| Compound | Space group | Case | Method | Result |
|---|---|---|---|---|
| Bi2Al4O9 | Pbam | -0.75% biaxial strain in the (001) plane | LAK | me* 0.58 m₀ |
| ZrTiWSi₆ | P2 | (001) in-plane biaxial strain of +1.5%, no out-of-plane cell relaxation | rev-vdW-DF2 | N(E) within ~0.2 eV of EF 0.265 states/eV per atom |